formula; symmetry; case; method; remark; B0 [GPa]; expt.
TiGeSi2O8; Immm; -; rigid-ion Morse (force field); -; 281; -
Al2PAs; P3m1; -; DFT (PBEsol); -; 79; -
CoAl3; Pm-3m; -; EAM (force field); -; 79; -
K2TaVO6; Fm-3m; at the lattice parameters of K2TaNbO6; PET-OMAD-S (machine-learned potential); -; 129; -
HfSi5N8; R-3m; -; MACE-MPA-0 (machine-learned potential); -; 264; -
SnTi3S8; P-4; -; GFN1-xTB (tight binding); doubtful: it relaxed to a cell whose proportions differ from the given one's by over 8%; 20; -
Nb3Se4; P6_3/m; -; PET-MAD-S 1.6 (machine-learned potential); -; 70; -
HfTiSn2S8; C2/m; -; MACE-MPA-0+D3(BJ) (machine-learned potential); -; 59; -
KLi2AsO4; I-42m; -; DFT (PBEsol); -; 57; -
CaMg2As2; P-3m1; -; r2SCAN meta-GGA; -; 55; -
ScBiAl2O6; R3; -; MACE-MPA-0 (machine-learned potential); -; 148; -
WO3; Pm-3m; -; DFT (PBE); -; 232; WO3 (P21/c): bulk modulus 27 GPa